Calculated properties

amorphous In-Ga-O with In:Ga = 3:1, O atom (bonded to 3 In and 1 Ga; to 2 In and 2 Ga without the defect; 2.82 Å from the defect) at interstitial H (charge -1; as a hydroxyl; nearest metals Ga at 2.3 Å, In at 2.6 Å, In at 2.8 Å, Ga at 3.0 Å and In at 3.3 Å) by r2SCAN (remark: not checked against measurements; a learned potential made the glass; the structure isn't a minimum in HSE06; it may ionize in a larger cell; metals trap two of the electrons, and in HSE06 such forms are almost never as stable as charge +1; includes a lasting rearrangement of the glass; without the cell's charged background, about 0.2 eV higher per unit of positive charge; with the core hole its sign may differ) → O 1s binding energy shift in the initial-state approximation, relative to the O mean in the pristine film -0.11 eV, ΔE_B(O 1s, initial state) with respect to the same site in the defect-free cell -0.36 eV
the reaction Ta(NH3)(Cp)* → Ta(NH3)* + (Cp)* on N-terminated ε-TaN(10-11) by RPBE//rev-vdW-DF2 (remark: the barrier may be far too high, as the path may not begin at the reactant's lowest pose; DFT didn't follow the whole path) → reaction barrier measured from the adsorbed reactant 0.90 eV